Computed values

Calculations on orthorhombic SrAl2SiO3N2 (space group P212121, no. 19) with r²SCAN yield a high-frequency dielectric constant of 3.28, an ionic dielectric constant ε_ion of 7.33, a refractive index (RI) of 1.81, a birefringence of 0.029, a reflectivity below the band gap of 0.083 and an electronic part of the polarisability (αel) of 11.6 Å³ per formula unit.
With HSE06, we obtain for monoclinic CaCuP2O7 (space group P21/c, no. 14) a high-frequency dielectric constant of 2.83, a refractive index (RI) of 1.68, a birefringence of 0.059, a reflectivity below the band gap of 0.065 and an electronic part of the polarisability (αel) of 11.7 Å³ per formula unit.
With r2SCAN and r2SCAN+rVV10, we obtain for rhombohedral NaNdSe2 (space group R-3m, no. 166) a high-frequency dielectric constant of 5.64, an ionic dielectric constant ε_ion of 8.55, a refractive index (RI) of 2.38, a birefringence of 0.307, a reflectivity below the band gap of 0.166 and an electronic part of the polarisability (αel) of 15.6 Å³ per formula unit.
Calculations on ullmannite-type IrSbS with r²SCAN yield a high-frequency dielectric constant of 14.5, an ionic dielectric constant ε_ion of 4.24, a refractive index (RI) of 3.81, a birefringence of 0.000, a reflectivity below the band gap of 0.342 and an electronic part of the polarisability (αel) of 10.9 Å³ per formula unit.
Calculations on orthorhombic Ca3Cu2O5 (space group Immm, no. 71) with PBEsol+U yield a high-frequency dielectric constant of 6.96, an ionic dielectric constant ε_ion of 9.52, a refractive index (RI) of 2.64, a birefringence of 1.180, a reflectivity below the band gap of 0.203 and an electronic part of the polarisability (αel) of 19.1 Å³ per formula unit.
Calculations on orthorhombic AlMoO4 (space group Cmmm, no. 65) with r2SCAN+U and HSE06 yield a high-frequency dielectric constant of 5.22, an ionic dielectric constant ε_ion of 33.1, a refractive index (RI) of 2.28, a birefringence of 0.552, a reflectivity below the band gap of 0.153 and an electronic part of the polarisability (αel) of 8.37 Å³ per formula unit.
With HSE06, we obtain for β-Na3AlH6 (space group Fm-3m, no. 225) a high-frequency dielectric constant of 3.02, a refractive index (RI) of 1.74, a birefringence of 0.000, a reflectivity below the band gap of 0.073 and an electronic part of the polarisability (αel) of 10.9 Å³ per formula unit.
Calculations on tetragonal AgMg2GaSe4 (space group I-42m, no. 121) with HSE06 yield a high-frequency dielectric constant of 5.32, a refractive index (RI) of 2.31, a birefringence of 0.049, a reflectivity below the band gap of 0.156 and an electronic part of the polarisability (αel) of 28.5 Å³ per formula unit.
Calculations on triclinic C10H12Nd2O14 (space group P-1, no. 2) with HSE06 yield a high-frequency dielectric constant of 2.62, a refractive index (RI) of 1.62, a birefringence of 0.074, a reflectivity below the band gap of 0.056 and an electronic part of the polarisability (αel) of 30.9 Å³ per formula unit.
Calculations on rhombohedral CaFe3(CO3)4 (space group R3, no. 146) with r2SCAN+U and HSE06 yield a high-frequency dielectric constant of 2.99, an ionic dielectric constant ε_ion of 6.76, a refractive index (RI) of 1.73, a birefringence of 0.205, a reflectivity below the band gap of 0.071 and an electronic part of the polarisability (αel) of 20.2 Å³ per formula unit.
With r²SCAN, we obtain for orthorhombic RuAsP (space group Pmn21, no. 31) a high-frequency dielectric constant of 18.8, an ionic dielectric constant ε_ion of 11.4, a refractive index (RI) of 4.34, a birefringence of 0.585, a reflectivity below the band gap of 0.391 and an electronic part of the polarisability (αel) of 9.62 Å³ per formula unit.
With HSE06, we obtain for Ba2Cu2CrF12 (space group P-1) a high-frequency dielectric constant of 7.01, a refractive index (RI) of 2.65, a birefringence of 2.201, a reflectivity below the band gap of 0.204 and an electronic part of the polarisability (αel) of 35.6 Å³ per formula unit.